DFT results

CF3COOH adsorbed on methylated amorphous SiO2 (a model of SiOCH), with 2.8 Si-CH3 and 1.4 OH per nm² (1.45 nm² cell) was studied in optB88-vdW//r2SCAN+rVV10 (remark: not checked against measurements; one patch of a glass that a learned potential made; the slab may have a lower form), where its adsorption energy for molecular (undissociated) adsorption, negative if favourable equals -0.88 eV.
Within optB88-vdW//r2SCAN+rVV10, RuO4 adsorbed on a full inhibitor layer of methanesulfonic acid (bound by MeSO3H + NH2* → CH3SO3* + NH3; 3.4 per nm²), less one molecule per cell, on amorphous Si3N4 with 4.3 NH2 and 4.3 NH per 100 Å² of surface (1.16 nm² cell) (remark: not checked against measurements; one patch of a glass that a learned potential made; the slab has a lower form) is found to have an adsorption energy for molecular (undissociated) adsorption, negative if favourable of -0.79 eV.
Within r2SCAN+rVV10, tetrakis(dimethylamido)hafnium adsorbed on a full inhibitor layer of 1,3-diisopropylimidazol-2-ylidene (bound by IiPr → C9H15N2* + ½ H2; 1.3 per nm²), less one molecule per cell, on bare tungsten(110) (1.48 nm² cell) (remark: not checked against measurements) is found to have an adsorption energy for molecular (undissociated) adsorption, negative if favourable of -2.89 eV.
Mo(CO)6 adsorbed on a full inhibitor layer of pyrrole (bound by pyrrole → C4H4N* + ½ H2; 4.6 per nm²), less one molecule per cell, on bare Mo(110) (1.54 nm² cell) was studied in rev-vdW-DF2//r2SCAN+rVV10 (remark: not checked against measurements), where its adsorption energy for molecular (undissociated) adsorption, negative if favourable equals -0.35 eV.
Within r2SCAN+rVV10, (2,4-dimethylpentadienyl)(ethylcyclopentadienyl)ruthenium adsorbed on a full inhibitor layer of ethanol (bound by EtOH → C2H5O* + ½ H2; 6.7 per nm²), less one molecule per cell, on bare TiN(100) (1.78 nm² cell) (remark: not checked against measurements) is found to have an adsorption energy for molecular (undissociated) adsorption, negative if favourable of -0.71 eV.
MoCl5 adsorbed on a full inhibitor layer of aniline (bound by aniline → C6H6N* + H*; 1.7 per nm²) on bare amorphous HfO2 (1.19 nm² cell) was studied in r2SCAN+rVV10 (remark: not checked against measurements; includes a rearrangement of the surface; one patch of a glass that a learned potential made), where its adsorption energy for molecular (undissociated) adsorption, negative if favourable equals -2.60 eV.
(dimethylamino)trimethylsilane adsorbed on bare ruthenium(10-10) (0.92 nm² cell) was studied in optB88-vdW//r2SCAN+rVV10 (remark: not checked against measurements; its electronic state is in doubt; r2SCAN+rVV10's magnetism here may be an artefact), where its adsorption energy for molecular (undissociated) adsorption, negative if favourable equals -1.63 eV.
Within RPBE//r2SCAN+rVV10, bis(tert-butylimido)bis(dimethylamido)molybdenum adsorbed on bare copper(111) (1.48 nm² cell) (remark: not checked against measurements) is found to have an adsorption energy for molecular (undissociated) adsorption, negative if favourable of 1.94 eV.
MoO2Cl2 adsorbed on a full inhibitor layer of butyl(dimethylamino)dimethylsilane (bound by SiMe2(nBu)(NMe2) + H* → SiC6H15* + C2H7N; 2.7 per nm²), less one molecule per cell, on non-crystalline Al2O3 with 7.2 surface OH groups per square nanometer (1.11 nm² cell) was studied in ωB97M-V//r2SCAN+rVV10 (remark: not checked against measurements; includes a rearrangement of the surface; one patch of a glass that a learned potential made; the reference layer relaxed to a lower form; the slab has a lower form), where its adsorption energy for molecular (undissociated) adsorption, negative if favourable equals -1.07 eV.
Within ωB97M-V//r2SCAN+rVV10, tricarbonyl(cycloheptatriene)molybdenum adsorbed on H-capped silicon (100)-(2×1) surface, one H on each atom of the dimers (1.18 nm² cell) (remark: not checked against measurements) is found to have an adsorption energy for molecular (undissociated) adsorption, negative if favourable of -0.66 eV.
HfCl4 adsorbed on a full inhibitor layer of butanethiol (bound by BuSH + OH* → C4H9S* + H2O; 5.6 per nm²), less one molecule per cell, on model native oxide of Cu: Cu2O(100), bridging OH coverage 5.6 per nm² (1.43 nm² cell) was studied in r2SCAN+rVV10 (remark: not checked against measurements), where its adsorption energy for molecular (undissociated) adsorption, negative if favourable equals -0.41 eV.
MoCl5 adsorbed on a full inhibitor layer of 3-hexyne (bound by hexyne + H* → C6H11*; 2.7 per nm²) on amorphous TiO2 with 4.1 OH per nm² (1.46 nm² cell) was studied in rev-vdW-DF2//r2SCAN+rVV10 (remark: not checked against measurements; one patch of a glass that a learned potential made), where its adsorption energy for molecular (undissociated) adsorption, negative if favourable equals -0.66 eV.